Task: estimate the DFT (r2SCAN) result for Ir substituting for In in TiAl3-type Pd3In (I4/mmm) (1 in 8).
Answer: DOS within ~0.4 eV of EF 0.669 states/eV per atom